Calculated properties

When RbAuSiH₆ (space group P1, No. 1) is calculated with r2SCAN shifted to the HSE06 gap, the n(589 nm) at 33° from the a axis is 1.81, the 589 nm refractive index along an indicatrix axis inclined at 12° to b is 1.83 and the 589 nm refractive index for polarization 54° off the c-axis is 1.88.

When RbKPtC₂ (space group P3m1, No. 156) is calculated with HSE, the computed band gap E_g is 1.71 eV.

When Be₂CoCl₆ (space group C2/c, No. 15) is calculated with r2SCAN+U shifted to the HSE06 gap, the refractive index in the long-wavelength limit is 1.69, the electronic part of the relative permittivity (ε_el) is 2.86, the n(589 nm) is 1.71, the birefringence in the long-wavelength limit is 0.009, the Δn(589 nm) is 0.010 and the V_d is 45.

We ran r2SCAN+U on K₉Fe₂O₇ (space group P2₁3, No. 198) and found that its separation of the two highest valence bands in the VBM spin channel is 0.00 eV and its magnitude of the VBM offset between spin channels is 0.26 eV.

We ran r²SCAN on Zr2Rh3Al (space group P63/mmc) and found that its Zr 4d orbital occupancy per atom is 2.9, its centroid of the occupied Zr 4d PDOS (E_F = 0) is -2.63 eV, its Rh 4d orbital occupancy per atom is 8.3, its centroid of the occupied Rh 4d PDOS (E_F = 0) is -3.09 eV, its Al 3p orbital occupancy per atom is 2.2 and its centroid of the occupied Al 3p PDOS (E_F = 0) is -3.62 eV.

We ran r2SCAN+rVV10 on C₁₁H₁₈O₃S₂ (space group C2, No. 5) and found that its band gap pressure coefficient is -15.9 meV/GPa, its computed volumetric deformation potential of the energy gap is 0.18 eV, its computed logarithmic volume derivative of the minimum direct bandgap is 0.16 eV and its K is 11.2 GPa.

When Li₃PuTi₂Se₆ (space group C2/m, No. 12) is calculated with r²SCAN, the density of states at the Fermi level with spin-orbit coupling is 0.12 per eV per atom.

When HfPd₄Au₂ (space group P1, No. 1) is calculated with r²SCAN, the density of states at the Fermi energy is 0.29 per eV per atom.